DFT results

- hydroxylated h-La2O3(0001) with 10.0 OH nm⁻², C atom (in C4H10Al; bonded to 3 H and C; one of 2 alike) of the adsorbed product of the step O-H* + AlEt3 → O-AlEt2* + C2H6, θ = 0.83 nm⁻²: r2SCAN ΔSCF on r2SCAN+rVV10 geometries (remark: not checked against measurements; one of several forms of this termination; the surface is metastable, as it has a lower form; the product may have lower forms) ΔEIS(C 1s) vs. C bonded to 3 H and C in gaseous AlEt3 -0.61 eV